{"formula": "ordered In0.6Al0.4P0.8As0.2", "sg": "Cm", "case": "Pb on the In site (site 2 of 3), site fraction 1/9", "xc": "PET-OMat-S (machine-learned potential)", "energy of substitution [eV]": 1.28}
{"formula": "ZrMo3Te8", "sg": "Pm", "case": "In substituting for Mo (site 2 of 3), 1 in 6", "xc": "r2SCAN meta-GGA", "remark": "doubtful: it includes the strain energy of another functional's geometry", "energy of substitution [eV]": 1.26}
{"formula": "sodium lutetium sulfide (NaLuS2)", "sg": "R-3m", "case": "N on the S site, site fraction 1/14", "xc": "DFT (PBEsol)", "energy of substitution [eV]": 3.25}
{"formula": "ordered W0.5Mo0.5S1.5Se0.5", "sg": "P3m1", "case": "vanadium on the W site, site fraction 1/4", "xc": "PBE+D3(BJ)", "energy of substitution [eV]": -0.19}
{"formula": "RbKTiCl6", "sg": "F-43m", "case": "Sn substituting for Ti, 1 in 4", "xc": "WC", "remark": "doubtful: it includes the strain energy of another functional's geometry", "energy of substitution [eV]": 3.50}
{"formula": "Ga3As2Sb", "sg": "P3m1", "case": "S on the Sb site (site 2 of 2), site fraction 1/6", "xc": "DFT-LDA", "remark": "doubtful: it includes the strain energy of another functional's geometry", "energy of substitution [eV]": -0.69}
{"formula": "Mg7Ti", "sg": "P-6m2", "case": "Ag on the Mg site (site 1 of 3), site fraction 1/21", "xc": "DFT (PBE)", "energy of substitution [eV]": -0.31}
{"formula": "Ti8N5", "sg": "P-4m2", "case": "C on the N site (site 2 of 4), site fraction 1/10", "xc": "DFT (PBEsol)", "energy of substitution [eV]": 2.21}
{"formula": "ordered Sn0.25Ge0.125Si0.625", "sg": "R3m", "case": "As on the Si site (site 5 of 5), site fraction 1/20", "xc": "DFT-LDA", "energy of substitution [eV]": 0.26}
{"formula": "HfZrN2", "sg": "P-1", "case": "Pb substituting for Zr, 1 in 8", "xc": "DFT (PBE)", "energy of substitution [eV]": 6.67}
{"formula": "magnesium silicide (Mg2Si)", "sg": "Fm-3m", "case": "Sb on the Mg site, site fraction 1/32", "xc": "DFT (PBE)", "remark": "doubtful: it includes the strain energy of another functional's geometry", "energy of substitution [eV]": 1.54}
{"formula": "SiAl2", "sg": "I4/mmm", "case": "Zn substituting for Al, 1 in 18", "xc": "LAK", "remark": "doubtful: it includes the strain energy of another functional's geometry", "energy of substitution [eV]": 0.48}
{"formula": "Ga2S2Te", "sg": "I4_1md", "case": "Zn on the Ga site, site fraction 1/12", "xc": "vdW-DF-C09", "remark": "doubtful: it includes the strain energy of another functional's geometry", "energy of substitution [eV]": 1.06}
{"formula": "GeSi5C5Sn", "sg": "P3m1", "case": "Bi substituting for Si (site 1 of 5), 1 in 20", "xc": "vdW-DF-C09", "remark": "doubtful: it includes the strain energy of another functional's geometry", "energy of substitution [eV]": 5.05}
{"formula": "CoNiSi4", "sg": "P4/mmm", "case": "Fe substituting for Co, 1 in 4", "xc": "AM05", "remark": "doubtful: it includes the strain energy of another functional's geometry", "energy of substitution [eV]": 0.38}
{"formula": "Ga7P6As", "sg": "Cm", "case": "Al substituting for Ga (site 2 of 4), 1 in 14", "xc": "SevenNet-0 (machine-learned potential)", "energy of substitution [eV]": -0.48}